MgZnSe₂ (space group P4̄m2), Bi dopant on a Mg site, ordered phase of the alloy / DD-RSH-CAM / nearest-neighbor Bi-Se distance (charge state 0) 2.77 Å / off-center displacement of Bi (charge state 0) 0.69 Å / nearest-neighbor Bi-Se distance (charge state -1) 2.76 Å / off-center displacement of Bi (charge state -1) 0.84 Å